Calculated properties

We ran LDA on Si-doped polar orthorhombic HfO2 (Pca2₁) with Si on 6.25% of cation sites ((111) thin film under +2% epitaxial strain, equal biaxial, one Hf30Si2O64 SQS supercell, single-domain, Cartesian 1 along the longest lattice vector of the polar cell, 3 along +P with fluorite as the zero of polarization) (remark: not checked against measurements) and found that its elastic stiffness C44 is 82 GPa, its elastic stiffness C55 is 10 GPa and its elastic stiffness C66 is 89 GPa. When gaseous YH(OEt)2⁺ (doublet, cation of: diethoxohydridoyttrium) is calculated with ωB97X-D3(BJ), the Hirshfeld charge of the yttrium atom is 1.20 e, the Hirshfeld (stockholder) charge of the terminal H directly attached to the central Y is 0.14 e, the Hirshfeld charge on each ethoxo ligand is -0.17 e, the spin population (Hirshfeld) of the yttrium atom is 0.14, the Hirshfeld spin population on the terminal H atom bonded to the central Y is 0.85 and the Hirshfeld spin population on each ethoxo ligand is 0. When an O atom (bonded to 4 In; 2.54 Å from the defect) at interstitial H (charge +1; as a hydroxyl; nearest metals Ga at 2.4 Å, In at 2.6 Å, In at 2.7 Å, In at 2.9 Å and In at 3.0 Å) in amorphous In-Ga-Zn-O (In:Ga:Zn = 1:2:1) is calculated with LAK on r2SCAN geometries (remark: such values missed their lab check; a learned potential made the glass), the ¹⁷O quadrupole coupling C_Q (eQV_zz/h) is 1.75 MHz. We ran r2SCAN + T-matrix and Boltzmann transport on the point defect F(As) in cubic BAs in F-43m, no. 216 (defect charge -1, spin moment 1 μ_B, off-site F configuration, n_def = 1×10²⁰ cm⁻³, scattering by free carriers excluded) (remark: this method missed its lab check on dopants that give free carriers; leaves out scattering by the defect's spin or reorientation) and found that its lattice thermal conductivity at 300 K with a boundary scattering length of 20 nm is 15.9 W/(m K), its lattice thermal conductivity at 300 K with a boundary scattering length of 100 nm is 34.4 W/(m K) and its lattice thermal conductivity at 300 K with a boundary scattering length of 1000 nm is 57.0 W/(m K). We ran transition-state theory on r2SCAN+rVV10 on the reaction [C2H3O2]* + MoO2Cl2 → Cl* + [C2H3O2]MoO2Cl* at a full inhibitor layer of acetic acid (bound by AcOH → C2H3O2* + ½ H2; 6.7 per nm²) on clean Cu(111) surface (in-plane cell area 1.48 nm², pressure of the gas 10 Pa) (remark: not checked against measurements; from a constrained structure, not a true saddle; the product can fall back, so it assumes a further step that takes 1 s; the top may be a constrained point on the way into the layer; with estimated vibrations) and found that its log10 of the site-normalized net reaction rate in s⁻¹ at 250 °C, with competing channels neglected is -6.5, its log10 of the site-normalized net reaction rate in s⁻¹ at 400 °C, with competing channels neglected is -7.9 and its log10 of the site-normalized net reaction rate in s⁻¹ at 550 °C, with competing channels neglected is -8.8. When trichloro(cyclopentadienyl)hafnium adsorbed on amorphous SiO2 with 4.1 OH/nm² (1.45 nm² surface unit cell) is calculated with HSE06-D3(BJ)//r2SCAN+rVV10 (remark: not checked against measurements; one patch of a glass that a learned potential made; the slab has a lower form), the molecular adsorption energy (negative if bound) is -1.18 eV. We ran DD-r2SCAN on the point defect O(P) in zinc-blende GaP (spin magnetic moments of 1 and 0 μB in charge states 0 and -1, respectively) (remark: such values missed their lab check) and found that its reorganization energy in charge state 0, from the optimized geometry of charge state -1 is 1.06 eV and its reorganization energy in charge state -1, from the optimized geometry of charge state 0 is 0.47 eV. When gaseous GaMePh (name: methyl(phenyl)gallium) is calculated with ωB97M-V//ωB97X-D3(BJ), the energy change of the cation on relaxation from the neutral geometry is -1.19 eV and the ΔE_relax (anion, neutral geometry → anion geometry) is -0.43 eV. We ran rev-vdW-DF2//r2SCAN+rVV10 on the reaction O-H* + HfCp2Me2 → O-Hf(C5H5)2Me* + CH4 (HfCp2Me2 = bis(cyclopentadienyl)dimethylhafnium) on amorphous Al2O3 with 7.2 OH/nm² (1.11 nm² surface unit cell) (remark: r2SCAN+rVV10 missed its lab check on barriers; includes a surface proton's move; one patch of a glass that a learned potential made; the slab has a lower form) and found that its ΔE‡ (from the adsorbed state) is 0.22 eV. When the surface dissociation step CH3NH* + * → CH3N* + H* on Al/Sc-terminated Al3Sc(111) is calculated with rev-vdW-DF2, the TS N···H distance (bond cleavage) is 1.35 angstrom, the ν‡ (magnitude of the imaginary frequency, fixed slab) is 1326 1/cm, the q_ads(TS), net Bader charge is -1.45 e and the E_ZPE(TS) − E_ZPE(IS) is -0.18 eV. When F on O's site in amorphous In-Zn oxide (In:Zn = 2:1) (at an O site originally bonded to Zn at 2.09 Å, In at 2.15 Å, In at 2.17 Å, In at 2.21 Å, Fermi level at the conduction band minimum, against ½F2 and ½O2) is calculated with DD-PBE0 (remark: a learned potential made the glass; not checked against measurements; one site in one model), the energy required to form the defect in charge state +1 is -1.18 eV. We ran optB88-vdW//rev-vdW-DF2 on atomic Si adsorbed on Si-terminated MnP-type RhSi(011) (axes b < a < c) (remark: the same calculation in rev-vdW-DF2 missed its lab check) and found that its ΔE_form (ref. SiH4(g) and H2(g)) is -0.47 eV. When a single Li interstitial in amorphous sp² BN (Fermi level at the middle of the band gap) is calculated with r2SCAN+rVV10 on r2SCAN geometries (remark: not checked against measurements; the glass is a bond-switching model), the most stable charge state is 1 e. When the point defect Ni(Si) in cubic NiSi2 in Fm-3m, no. 225 is calculated with PBEsol (remark: not checked against measurements), the isotropic elastic dipole (positive for lattice expansion) is -7.5 eV. When the reaction [C8H20NSi]* + Hf(NMe2)4 → NMe2* + [C8H20NSi]Hf(NMe2)3* (Hf(NMe2)4 = tetrakis(dimethylamido)hafnium) at a full inhibitor layer of butyl(dimethylamino)dimethylsilane (bound by SiMe2(nBu)(NMe2) → SiC8H20N* + ½ H2; 2.0 per nm²), less one molecule per cell, on clean W(110) surface (in-plane cell area 1.48 nm², pressure of the gas 10 Pa) is calculated with transition-state theory on rev-vdW-DF2//r2SCAN+rVV10 (remark: not checked against measurements; an unconfirmed saddle; with estimated vibrations), the log10(k/s⁻¹) from the adsorbed state at 250 °C is -11.1. When a surface O atom (bonded to 2 Hf, and to Zr of the adsorbate; accepting an H bond from O; 0.7 Å below the adsorbate-free surface's top heavy atom) beside reacted ZrCl4 (split into Cl3Zr (on Hf and O) and Cl (on Hf)) on hydroxylated (-111) face of monoclinic-phase HfO2 bearing 2.3 terminal and 2.3 bridging OH groups per square nanometer (θ = 0.76 nm⁻²) is calculated with r2SCAN ΔSCF on r2SCAN+rVV10 geometries (remark: its lab check passed, but had no case like this; other products may be lower), the O 1s XPS binding energy referred to the vacuum level of the surface before adsorption and calibrated to a single measured peak is 535.52 eV, the ΔE_B(O 1s) relative to the substrate line is 0.31 eV, the initial-state contribution to the O 1s core-level shift relative to the substrate peak is 0.25 eV and the final-state relaxation term in BE(O 1s) − BE(substrate O 1s) is 0.06 eV.